Computed values

Within DFT (r2SCAN), GaAl2BN4 [I-4] is found to have an E_form of -1.1 eV per atom.

Within SevenNet-0 (machine-learned potential), the Co-Ni-In compound Co5NiIn2 [I4/mmm] is found to have an E_form of 0.1 eV per atom.

RhSeI [P21/m] was studied in SG4 (remark: doubtful: it includes the strain energy of another functional's geometry), where its E_form equals -0.4 eV per atom.

Within MACE-MPA-0+D3(BJ) (machine-learned potential), ordered Cd0.4Zn0.6S0.8Se0.2 [Imm2] is found to have an E_form of -0.7 eV per atom.

Mg2Sn2GeO8 [C2/m] was studied in DFT (PBEsol), where its E_form equals -2.0 eV per atom.

the La-Rh-Co compound La6RhCo2 [P-31m] was studied in r²SCAN+rVV10, where its E_form equals -0.1 eV per atom.

Within SOGGA, ordered Mg0.25Cd0.25Zn0.5Te0.625Se0.375 [Pm] (remark: doubtful: it includes the strain energy of another functional's geometry) is found to have an E_form of -0.5 eV per atom.

Within PET-MAD-S 1.6 (machine-learned potential), ordered Ba0.75Sr0.25Po [Pm-3m] is found to have an E_form of -1.9 eV per atom.

the Ti-Ni-Ga compound Ti2Ni2Ga [P4/mbm] was studied in r²SCAN+rVV10, where its E_form equals -0.5 eV per atom.

HgZn4Se2S2Te [Pm] was studied in DFT (PBEsol), where its E_form equals -0.5 eV per atom.

CsCl-type LaAg [Pm-3m] was studied in r²SCAN+SOC, where its E_form equals -0.3 eV per atom.

YPt2Si [Pnma] was studied in DFT (r2SCAN), where its E_form equals -1.3 eV per atom.